Computed values

Compound; Space group; Case; Functional; Remark; ⁸⁹Y HFC principal value (smallest in magnitude) [MHz]; Intermediate-magnitude principal component of A(⁸⁹Y) [MHz]; ⁸⁹Y principal hyperfine coupling constant (largest in magnitude) [MHz]
bixbyite Y2O3; -; N–N complex (N_O–N_O), charge +3, spin 1/2, about C1 symmetry, nucleus: Y with 4 O at 2.15 to 2.19 Å and 2 N at 2.42 Å, 2.42 Å from the atom with the most spin; hybrid DFT (HSE06); the isotropic part lacks core polarization; 0.07; 13.8; 14.1
HfO2; Pca21; vacancy–Y complex (Va_O–Y_Hf), charge +2, spin 1/2, on the O site with 3 Hf at a mean 2.10 Å, about C1 symmetry, nucleus: Y with 7 O at 2.17 to 2.82 Å, part of the defect, 2.34 Å from the atom with the most spin; hybrid DFT (HSE06); "the electron may be partly the host's own; the isotropic part lacks core polarization"; -0.20; 1.71; 1.74